InGaZnO4 (amorphous, low density, 5.53 g/cm³), Zn atom (bonded to 4 O; 3.75 Å from the defect) at interstitial H (charge -1; as a hydroxyl; nearest metals Ga at 2.6 Å, Ga at 2.7 Å, Zn at 2.8 Å, In at 2.9 Å and In at 3.0 Å) / DFT (r2SCAN) (remark: such values missed their lab check; a learned potential made the glass; metals trap two of the electrons, and in HSE06 such forms are almost never as stable as charge +1; includes a lasting rearrangement of the glass) / ⁶⁷Zn quadrupole coupling C_Q (eQV_zz/h): 45.3 MHz / EFG asymmetry parameter η: 0.65
amorphous In-Zn oxide (In:Zn = 1:3), Zn atom (bonded to 4 O at 1.89 to 2.08 Å), defect-free, quenched sample 2 / LAK on r2SCAN geometries (remark: such values missed their lab check; a learned potential made the glass) / ⁶⁷Zn quadrupole coupling C_Q (eQV_zz/h): -25.2 MHz
amorphous oxide with a metal composition of In:Ga:Zn = 3:2:1, Zn atom (bonded to 4 O and 1 H; to 5 O without the defect; 2.03 Å from the defect) at an O vacancy holding two H (charge 0; as two H on metals; the missing O was bonded to 2 In and 1 Zn; nearest metals In at 2.0 Å, Zn at 2.3 Å, In at 2.4 Å, Ga at 2.8 Å and Ga at 3.4 Å) / DFT (r2SCAN) (remark: such values missed their lab check; a learned potential made the glass) / ⁶⁷Zn quadrupole coupling C_Q (eQV_zz/h): 23.6 MHz / EFG asymmetry parameter η: 0.76
amorphous oxide with a metal composition of In:Ga:Zn = 5:1:6, Zn atom (bonded to 4 O at 1.88 to 2.01 Å), pristine structure from quench run 4 / HSE06 on r2SCAN geometries (remark: such values missed their lab check; a learned potential made the glass) / ⁶⁷Zn quadrupole coupling C_Q (eQV_zz/h): 17.4 MHz